Computed values

N3≡Ga• dangling bond near the SiO2/GaN(1-100) interface, 0.7 Å into the GaN from interface 2, total charge 0, reaction: Ga• + H2O → Ga-OH + H | HISS (remark: one path at one site in one model; the end was held apart, and is no minimum; not checked against measurements) | final-state energy on the reaction path, measured from the unreacted neutral dangling bond and isolated H2O: 1.52 eV
hydroxylated monoclinic ZrO2(-111), with 4.5 bridging OH per nm², surface O atom (bonded to 3 Zr, and to Zr of the adsorbate; 0.8 Å below the adsorbate-free surface's top heavy atom) beside intact adsorbed ZrCp(NMe2)3, coverage 0.75 per nm² | r2SCAN ΔSCF on r2SCAN+rVV10 geometries (remark: its lab check passed, but had no case like this; partly dissociated, with a bond stretched by over 18%; a bond of the surface opens) | BE(O 1s) relative to E_vac of the surface prior to adsorption (single-line experimental calibration): 534.38 eV | O 1s core-level shift with respect to the substrate line: -0.28 eV | O 1s XPS shift due to initial-state effects, measured from the substrate's own peak: -0.12 eV | final-state contribution to the O 1s core-level shift relative to the substrate peak: -0.16 eV
non-crystalline SiC hydrogenated to 42 at.% H (cell formula Si40C44H60), reaction Si-C + HBr → Si-Br + H-C of one molecule with one Si-C bond, d(Si–C) = 1.88 Å, site selected for a low-lying TS, Si attacked (3 C + 1 Si), C leaving (2 H + 2 Si, at 111°, 111° and 112° to the bond) | PBE0-D3(BJ) on r2SCAN+rVV10 geometries (remark: the glass is a bond-switching model) | calculated Γ-point band gap of the cell before the molecule is introduced: 4.32 eV | calculated Γ-point electronic gap of the cell in the initial state (molecule in place, not yet reacted): 4.34 eV | calculated E_g (Γ point, TS): 4.26 eV | calculated cell bandgap at the Γ point after the reaction: 4.30 eV
4H hexagonal RbNbO3, stress-free | PBEsol (remark: not checked against measurements; the perovskite cell is probably only metastable; the 4H hexagonal cell's phonons weren't tested) | excess energy over the perovskite form: 175.9 meV per formula unit
C-type Sc2O3, V_{Sc}–Mg_{Sc} complex, global-minimum configuration found for each charge state | r²SCAN (remark: the supercell may bias an open shell's anisotropy; not checked against measurements) | algebraically smallest eigenvalue of P_ij, the elastic dipole tensor, in the -1 charge state with E_F at the valence-band edge (positive if the crystal expands): -6.3 eV | middle principal elastic dipole moment at charge -1, Fermi level at VBM (sign convention: positive expands the crystal): 5.0 eV | P_max(q = -1, E_F = E_VBM), largest eigenvalue of the elastic dipole tensor (positive = expansion): 6.9 eV
brookite TiO2(210) (Pbca, free-standing slab, 4 cation layers), 4 adsorbed H2O per face per 73 Å² surface unit cell, indices based on a 9.2 × 5.4 × 5.1 Å unit cell | one-shot HSE06 on r2SCAN+rVV10 orbitals and geometries (remark: the same calculation in r2SCAN+rVV10 missed its lab check) | surface energy (mean of both faces, relative to the crystal and free H2O at 0 K): -0.07 J/m^2 | energy of adsorption on the initially bare film, per H2O (negative when energetically favoured): -0.950 eV
amorphous Ga-Zn-O with Ga:Zn = 1:2, Zn atom (bonded to 4 O; 2.44 Å from the defect) at interstitial H (charge +1; as a hydroxyl; nearest metals Zn at 2.4 Å, Zn at 2.5 Å, Ga at 2.6 Å, Zn at 2.7 Å and Ga at 3.4 Å) | HSE06 on r2SCAN geometries (remark: such values missed their lab check; a learned potential made the glass; includes a lasting rearrangement of the glass) | ⁶⁷Zn NMR quadrupolar coupling parameter C_Q: -5.1 MHz
α-Al2O3 (R-3c), Si_{Al}–Ca_{Al} complex, charge +1, spin 1/2, about C1 symmetry, nucleus: Ca with 6 O at 2.06 to 2.36 Å, part of the defect, 4.07 Å from the atom with the most spin | r2SCAN on HSE06 geometries | ⁴³Ca quadrupolar coupling constant C_Q: -4.97 MHz | N↑ − N↓ in the atom's Voronoi cell: 0.015 electrons
monoclinic HfO2 (P21/c), S on O's site next to Sr on Hf's site, charge +2, on the O site with 3 Hf at 2.04 to 2.14 Å, atom: Sr with 7 O at 2.22 to 2.82 Å and 1 S at 3.00 Å, part of the defect | r2SCAN ΔSCF (remark: such values missed their lab check, which had only other elements) | Sr 3d XPS chemical shift vs. Sr on the Hf site (q = -2): 2.50 eV | initial-state component of the Sr 3d XPS chemical shift, referenced to strontium substituting for hafnium in the -2 charge state: 2.46 eV | final-state contribution to the Sr 3d core-level shift relative to Sr on the Hf site in charge state -2: 0.04 eV
indium aluminum phosphide (InAl3P4) (P-43m), Ru_{Al}, chemically ordered alloy | HSE06 | zero-phonon line for electron capture in charge state +1: 1.48 eV | reorganisation energy λ for electron capture by a centre of charge +1: 0.21 eV | mean energy of the phonons coupled to electron capture by a center of charge +1: 36 meV | lower limit of the Huang-Rhys parameter for electron capture at q = +1: 5.7 | classical energy barrier to non-radiative electron capture by the defect in charge state +1: 1.93 eV | photoluminescence peak energy for radiative recombination of a conduction-band electron with the defect in charge state +1: 1.27 eV
amorphous In-Zn-O with In:Zn = 5:1, O atom (bonded to 4 In; 3.04 Å from the defect) at an O vacancy (charge 0; the missing O was bonded to 3 In; nearest metals In at 1.8 Å, In at 1.9 Å, In at 2.2 Å, Zn at 3.4 Å and Zn at 3.5 Å) | HSE06 on r2SCAN geometries (remark: such values missed their lab check; a learned potential made the glass; it may ionize in a larger cell; includes a lasting rearrangement of the glass) | oxygen-17 quadrupolar coupling C_Q: -2.11 MHz
reaction of In(OH)2(H2O)-OSn(OH)3 with HF in water breaking the In-O bond (cluster model of an In, Ga, Zn or Sn oxide such as IGZO or ITO), 3 additional explicit H₂O, etchant at 1 mol L⁻¹, path starting with binding of the new group at the metal center | ωB97M-V/C-PCM//B3LYP-D4 (remark: this method missed its lab check; includes the metal's uptake of water; the metal may hold too few waters; forms with a further bridge, which can be much lower, were left out) | Gibbs energy change ΔG for forming the prereaction complex from the separated reactants at 25 °C: -102.8 kJ mol⁻¹ | G(TS1) − ΣG(isolated reactants) at 25 °C (In–F bond formation and 2 H transfers): -84.5 kJ mol⁻¹ | Gibbs energy at 25 °C of the second transition state, where the indium–oxygen bond breaks, referenced to infinitely separated reactants: -94.3 kJ mol⁻¹